Computed values

| Formula | Symmetry | System | Functional | Resistivity times mean free path, ρλ (in the basal plane) [10⁻¹⁶ Ω m²] | Resistivity times mean free path, ρλ (along c) [10⁻¹⁶ Ω m²] | Energy relative to the unstrained cell [meV/atom] | Mean in-plane stress, positive in tension [GPa] |
|---|---|---|---|---|---|---|---|
| Ta (tantalum) | Im3̄m, No. 229 | +1.5% (001) biaxial strain | DFT (PBEsol) | 4.294 | 3.963 | 5.911 | 3.463 |